First-principles data

| crystal | space group | method | result |
|---|---|---|---|
| CsGaTe₂ | C2/c, #15 | r2SCAN+rVV10 | volume 39.6 Å³ per atom |
| PbC₄F₂ | P1̄, #2 | r2SCAN+rVV10 | bulk modulus 94 GPa |
| La2YSe3Cl3 | P-62m | DFT-PBE | net magnetic moment 0.00 μB per atom |
| Na₂Mn₅Cl₁₂ | P2/m, #10 | r2SCAN+U+rVV10 | formation energy -1.72 eV per atom |
| ZrNi₂Cu | Cmcm, #63 | DFT-r2SCAN | formation energy -0.30 eV per atom |
| Na2CaS2 | Pbcn | r2SCAN+rVV10 | formation energy -1.60 eV per atom |
| Na₅Hg₂ | Ibam, #72 | DFT-PBE | volume 30.1 Å³ per atom |
| Sr₃Pt₁₇Au₅ | R3m, #160 | DFT-r2SCAN | density 16.29 g/cm³; cohesive energy 5.15 eV/atom; states at Fermi level 0.751 per eV per atom |